Simulation summary

Q: What does r²SCAN+rVV10 give for orthorhombic Cu2GeTe2Se (Imm2, No. 44)?
A: The L* value is 60, the CIELAB red-green coordinate a* is 1, the colour coordinate b* is -7 and the chroma C* is 7.

Task: estimate the r2SCAN meta-GGA result for orthorhombic RuInSn2 (Cmcm, No. 63).
Answer: L* value 77, CIELAB red-green coordinate a* -1, colour coordinate b* -1 and chroma C* 2

Task: estimate the r2SCAN meta-GGA result for Y3Au4Al4 (Immm).
Answer: L* value 77, CIELAB red-green coordinate a* -1, colour coordinate b* 0.00 and chroma C* 1

Q: What does r2SCAN meta-GGA give for NiPtZn3 (C2/c)?
A: The L* value is 81, the CIELAB red-green coordinate a* is -1, the colour coordinate b* is 3 and the chroma C* is 3.

Q: What does r²SCAN+U give for rhombohedral EuMoF6 (R-3, No. 148)?
A: The L* value is 23, the CIELAB red-green coordinate a* is -1, the colour coordinate b* is -3 and the chroma C* is 3.

Task: estimate the r2SCAN meta-GGA result for tetragonal La2IrPdAg (P4/nmm, No. 129).
Answer: L* value 76, CIELAB red-green coordinate a* 1, colour coordinate b* 1 and chroma C* 2

Task: estimate the r2SCAN meta-GGA result for Ag5Bi (Cmmm).
Answer: L* value 86, CIELAB red-green coordinate a* 3, colour coordinate b* 4 and chroma C* 5

Q: What does r2SCAN meta-GGA give for tetragonal Pd5Pt4Au (P4/mmm, No. 123)?
A: The L* value is 88, the CIELAB red-green coordinate a* is 1, the colour coordinate b* is 4 and the chroma C* is 4.